Formula & Case & Method & Remark & Result \\
\hline
gas-phase reaction NbO(OH)3 → NbO(OH)2 + OH & - & a collision-limit estimate on CCSD(T)//PBE0-D3(BJ) & not checked against measurements & log10 of the upper-bound first-order rate constant (s⁻¹) in the high-pressure limit at 200 °C -35.9; log10 of the upper-bound first-order rate constant (s⁻¹) in the high-pressure limit at 300 °C -26.4; log10 of the upper-bound first-order rate constant (s⁻¹) in the high-pressure limit at 400 °C -19.8 \\
gas-phase reaction GaMe3(thf) → GaMe3 + THF & thf: tetrahydrofuran & a collision-limit estimate on ωB97M(2)//PBE0-D3(BJ) & not checked against measurements & log10 of the upper-bound first-order rate constant (s⁻¹) in the high-pressure limit at 200 °C 11.4; log10 of the upper-bound first-order rate constant (s⁻¹) in the high-pressure limit at 300 °C 12.6 \\
gas-phase reaction HfPh4 → HfPh3 + Ph & - & a collision-limit estimate on PBE0-D3(BJ) & not checked against measurements & log10 of the upper-bound first-order rate constant (s⁻¹) in the high-pressure limit at 200 °C -21.4; log10 of the upper-bound first-order rate constant (s⁻¹) in the high-pressure limit at 300 °C -14.1; log10 of the upper-bound first-order rate constant (s⁻¹) in the high-pressure limit at 400 °C -9.0 \\
the gas-phase reaction LaCp2Br → LaCp2 + Br & - & a collision-limit estimate on ωB97M-V//PBE0-D3(BJ) & not checked against measurements & log10 of the upper-bound first-order rate constant (s⁻¹) in the high-pressure limit at 200 °C -36.1; log10 of the upper-bound first-order rate constant (s⁻¹) in the high-pressure limit at 300 °C -27.1; log10 of the upper-bound first-order rate constant (s⁻¹) in the high-pressure limit at 400 °C -20.7 \\
gas-phase reaction TeMe(NHtBu) → TeMe + NHtBu & - & a collision-limit estimate on CCSD(T)//PBE0-D3(BJ) & not checked against measurements; spin-orbit coupling is treated only roughly & log10 of the upper-bound first-order rate constant (s⁻¹) in the high-pressure limit at 200 °C -3.6; log10 of the upper-bound first-order rate constant (s⁻¹) in the high-pressure limit at 300 °C 0.3; log10 of the upper-bound first-order rate constant (s⁻¹) in the high-pressure limit at 400 °C 3.1 \\
gas-phase reaction WF4(OH)2 → WF3(OH)2 + F & - & a collision-limit estimate on PBE0-D3(BJ) & not checked against measurements & log10 of the upper-bound first-order rate constant (s⁻¹) in the high-pressure limit at 200 °C -32.1; log10 of the upper-bound first-order rate constant (s⁻¹) in the high-pressure limit at 300 °C -23.6; log10 of the upper-bound first-order rate constant (s⁻¹) in the high-pressure limit at 400 °C -17.6 \\
gas-phase reaction TiCl3(OtBu) → TiCl2(OtBu) + Cl & - & a collision-limit estimate on ωB97M-V//PBE0-D3(BJ) & not checked against measurements & log10 of the upper-bound first-order rate constant (s⁻¹) in the high-pressure limit at 200 °C -23.5; log10 of the upper-bound first-order rate constant (s⁻¹) in the high-pressure limit at 300 °C -16.4; log10 of the upper-bound first-order rate constant (s⁻¹) in the high-pressure limit at 400 °C -11.4 \\
the gas-phase reaction AlH2(OMe) → AlH(OMe) + H & - & a collision-limit estimate on ωB97M-V//PBE0-D3(BJ) & not checked against measurements & log10 of the upper-bound first-order rate constant (s⁻¹) in the high-pressure limit at 200 °C -23.0; log10 of the upper-bound first-order rate constant (s⁻¹) in the high-pressure limit at 300 °C -16.1; log10 of the upper-bound first-order rate constant (s⁻¹) in the high-pressure limit at 400 °C -11.2 \\
gas-phase reaction Co(triaz)2 → Co(triaz) + triaz & triaz: 1,3-diisopropyltriazenido & a collision-limit estimate on r²SCAN-D4//PBE0-D3(BJ) & not checked against measurements; a ground state's spin is unsure & log10 of the upper-bound first-order rate constant (s⁻¹) in the high-pressure limit at 200 °C -19.1; log10 of the upper-bound first-order rate constant (s⁻¹) in the high-pressure limit at 300 °C -12.3; log10 of the upper-bound first-order rate constant (s⁻¹) in the high-pressure limit at 400 °C -7.4 \\
gas-phase reaction MgCp(SMe) → MgCp + SMe & - & a collision-limit estimate on ωB97M-V//PBE0-D3(BJ) & not checked against measurements & log10 of the upper-bound first-order rate constant (s⁻¹) in the high-pressure limit at 200 °C -18.7; log10 of the upper-bound first-order rate constant (s⁻¹) in the high-pressure limit at 300 °C -12.4; log10 of the upper-bound first-order rate constant (s⁻¹) in the high-pressure limit at 400 °C -8.0 \\
the gas-phase reaction LaF → La + F & - & a collision-limit estimate on PBE0-D3(BJ) & not checked against measurements; spin-orbit coupling is treated only roughly; a ground state's spin is unsure & log10 of the upper-bound first-order rate constant (s⁻¹) in the high-pressure limit at 200 °C -55.7; log10 of the upper-bound first-order rate constant (s⁻¹) in the high-pressure limit at 300 °C -43.3; log10 of the upper-bound first-order rate constant (s⁻¹) in the high-pressure limit at 400 °C -34.5 \\
gas-phase reaction Pd(CO)3 → Pd(CO)2 + CO & - & a collision-limit estimate on PBE0-D3(BJ) & not checked against measurements & log10 of the upper-bound first-order rate constant (s⁻¹) in the high-pressure limit at 200 °C 8.9; log10 of the upper-bound first-order rate constant (s⁻¹) in the high-pressure limit at 300 °C 10.4; log10 of the upper-bound first-order rate constant (s⁻¹) in the high-pressure limit at 400 °C 11.4 \\